DFT results

With DFT (r2SCAN), we obtain for Pd substituting for Li in ferroelectric LiTaO3 (R3c) (1 in 8) a total spin moment per cell of 1 Bohr magnetons and a largest local magnetic moment (spin contribution) of 0.783 Bohr magnetons. With DFT (LDA), we obtain for W-site Ta (Ta(W)) (site 1 of 2) in W3MoS8 (tungsten molybdenum sulfide) (P-6m2, #187) (dopant: Ta, 16.7%) (remark: doubtful) a total spin moment per cell of 0.052 Bohr magnetons and a largest local magnetic moment (spin contribution) of 0.029 Bohr magnetons. Calculations on Te-site As (As(Te)) in a sheet of MoTe2 (molybdenum telluride) (dopant: As, 7.14%) with DFT-PBE (remark: doubtful: the moment doesn't fit the electron count, so bands are partly filled on this k-mesh) yield a total spin moment per cell of 0.554 Bohr magnetons and a largest local magnetic moment (spin contribution) of 0.049 Bohr magnetons. Calculations on a neutral Hf vacancy (site 2 of 2) in Hf4TiN5 (I4/mmm) (50-atom cell) with DFT-PBEsol yield a D(E) averaged from about 0.4 eV below to about 0.4 eV above E_F of 0.293 states/eV per atom. With DFT (r2SCAN), we obtain for a neutral P vacancy (V(P)) (site 3 of 5) in InGa3AlP5 (indium gallium aluminum phosphide) (R3m, #160) (40-atom simulation cell) an average outward breathing displacement of the defect's nearest neighbours of -0.117 Å and a maximum atomic displacement in the host lattice of 0.439 Å. With MACE-MPA-0 (machine-learned potential), we obtain for a neutral P vacancy (V(P)) in chalcopyrite MgGeP2 (relative to the pure elements, supercell of 32 atoms) an energy of formation of 1.4 eV. With HSE06@PBE, we obtain for Ge4S2SeTe (Pm, #6) a calculated band-gap energy of 1.1 eV. With DFT (LDA), we obtain for a neutral Si-on-Zr antisite defect (Si(Zr)) in ZrSiC2 (R3m, #160) (28-atom simulation cell) a calculated width of the largest electronic gap close to E_F of 1.202 eV and a calculated gap between the highest occupied and lowest unoccupied levels of 1.202 eV. Calculations on a film, in (110) orientation, of LaSe (lanthanum selenide) (film thickness ~8 Å) with DFT-PBEsol yield a vacuum work function of 2.5 eV. Calculations on a neutral Hf vacancy (V(Hf)) in HfTiO4 (hafnium titanium oxide) (I-4m2, #119) (relative to the pure elements, supercell of 30 atoms) with MACE-MPA-0 (machine-learned potential) yield an energy of formation of 15.8 eV. Calculations on YSc2Al3N6 (yttrium scandium aluminum nitride) (P2/m, #10) with DFT-PBE yield a volume per atom of 11 A^3/atom. With DFT-PBEsol, we obtain for Te-site Br (Br(Te)) in PdTe2 (palladium telluride) (P-3m1, #164) (+0.8% (0001) epitaxial strain, dopant fraction 1/18) (remark: doubtful) an average bond length at the dopant site (3 nearest neighbors) of 2.738 Å. Calculations on a free-standing 2D crystal of PbZrBr6 (lead zirconium bromide) (P312, #149) (2 monolayers) with DFT (LDA) yield a calculated minimum direct energy gap of 2.604 eV. With DFT-PBEsol, we obtain for a (010)-oriented beta-ZrSi surface (14.8 Å thick layer) a vacuum work function of 3.3 eV. With PBEsol+D3, we obtain for Sn-site Bi (Bi(Sn)) in stannite SnZnCu2S4 (1/4 substitution) (remark: doubtful: it includes the strain energy of another functional's geometry) a substitution energy E_sub of 1.2 eV. Calculations on the (11-20) surface of MgSnN2 (P3m1) (5.2 Å film) with vdW-DF2 yield a CBM depth below vacuum of 5.0 eV. Calculations on Si-site Ga (Ga(Si)) (next to 3 Nb, 5 Si and 2 W) in NbW2MoSi8 (niobium tungsten molybdenum silicide) (Cmmm, #65) (dopant: Ga, 3.12%) with DFT (r2SCAN) yield a lattice parameter a of 4.566 Å, a lattice parameter b of 7.914 Å, a lattice constant c of 9.130 Å, an average bond length at the dopant site (10 nearest neighbors) of 2.663 Å and a relative change in volume per atom of 0.461 %. Calculations on a film, in (110) orientation, of Cs2PtBr6 (cesium platinum bromide) (~8 Å thick, outermost Br replaced by H) with hybrid DFT (HSE06) yield a calculated minimum direct energy gap of 3.701 eV. Calculations on neutral interstitial H (H(i)) in La2NiSi3 (lanthanum nickel silicide) (P-6m2, #187) (relative to the pure elements, supercell of 24 atoms) with DFT (LDA) yield an energy of formation of -0.6 eV. Calculations on a (010)-oriented SnSiO4 surface (Cmmm, #65) (16.1 Å thick layer) with DFT (r2SCAN) yield a γ_surf of 1.5 J/m2. With hybrid DFT (HSE06), we obtain for Zn2SnSiO6 (R3) (remark: doubtful: it includes the strain energy of another functional's geometry) a ZnSnO3–ZnSiO3 mixing energy (R3c endmembers as reference) of 13.31 meV per atom. With DFT-PBE, we obtain for a (11-20)-oriented Al2CS surface (P3m1, #156) (6.9 Å thick layer) an ionization energy of 4.9 eV. With DFT-PBEsol, we obtain for a neutral Mo vacancy in WMoN2 (Pmc21) (32-atom cell, from the pure elements) an energy of formation of 0.7 eV. With PW91, we obtain for Bi4Se3S3 (P2/m, #10) an electron band mass of 0.15 m_0. Calculations on Cu substituting for Mg (8-fold site) in Li4Mg3Cd (R-3m) (1 in 12) with DFT-PBEsol (remark: doubtful: it includes the strain energy of another functional's geometry) yield a substitution energy E_sub of 0.6 eV. Calculations on a neutral Al vacancy (V(Al)) in AlP (aluminum phosphide) (Imm2, #44) ((110) biaxial strain ε = -1%, 32-atom cell, Al-rich limit) with PET-OMat-S (machine-learned potential) yield an energy of formation of 5.2 eV. Calculations on a film, in (0001) orientation, of VSi2 (vanadium silicide) (~8 Å thick, outermost V replaced by Ta) with DFT (r2SCAN) yield a D(E) averaged from about 0.2 eV below to about 0.2 eV above E_F of 0.675 states/eV per atom. Calculations on a neutral Si vacancy (V(Si)) (next to 6 Ni, 1 Pd and 2 Ru) in Ru4PdNi3Si4 (ruthenium palladium nickel silicide) (Pm, #6) (relative to the pure elements, supercell of 24 atoms) with SCAN (remark: doubtful: it includes the strain energy of another functional's geometry) yield an energy of formation of 3.7 eV. With DFT (LDA), we obtain for the (100) surface of TiSiO4 (Cmmm) (12.6 Å film) a CBM depth below vacuum of 6.8 eV. With r2SCAN+rVV10, we obtain for a (001)-oriented surface of V2Cl (vanadium chloride) (C222, #21) (5.7 Å thick layer) (remark: doubtful: it includes the strain energy of another functional's geometry) a γ_surf of 4.4 J/m2. With PW91, we obtain for a neutral Zr vacancy (V(Zr)) in a sheet of ZrS2 (zirconium sulfide) (36-atom supercell, S-rich conditions) (remark: doubtful: it includes the strain energy of another functional's geometry) an energy of formation of 2.2 eV. Calculations on HfGeO4 (Cmmm) with DFT (r2SCAN) yield an electron band mass of 0.37 m_0.